| Compound | Symmetry | System | Method | ²⁷Al quadrupolar coupling constant [MHz] | Spin density integrated over the atom's Voronoi cell [electrons] |
|---|---|---|---|---|---|
| wurtzite AlN | P63mc | Zn on Al's site next to interstitial H, charge +1, spin 1/2, about Cs symmetry, nucleus: Al with 4 N at 1.87 to 1.90 Å, 1.9 Å from the atom with the most spin, mean of 2 alike | PBEsol on HSE06 geometries | 2.29 | 0.001 |
| sapphire (Al2O3) | - | Ca–vacancy complex (Ca_Al–V_O), charge +2, spin 1/2, about C1 symmetry, nucleus: Al with 6 O at 1.83 to 1.97 Å, 1.89 Å from the atom with the most spin | PBEsol on HSE06 geometries | -1.95 | -0.004 |